Computed values

HSEsol run on Li7 O6 Ta1 in R3, #146, Ni at the Li position (NiLi) (site 3 of 3), doped with 7.14% nickel finished: calculated gap between filled and empty levels = 0.000 eV, net spin moment of the cell = 1 μB, largest spin moment on one atom = 1.057 μB
GGA-PBEsol run on Cd1 O2 Zn1 in R3m, #160, Sn at the Cd position (SnCd), doped with 14.3% tin finished: calculated gap between filled and empty levels = 0.093 eV
GGA-PBE run on Cd1 Hg2 Te3 in P3m1, #156 finished: calculated gap between filled and empty levels = 0.000 eV
HSE03 run on Mn1 Na5 O4 in Pmn2₁, #31 finished: calculated gap between filled and empty levels = 2.510 eV, largest spin moment on one atom = 3.622 μB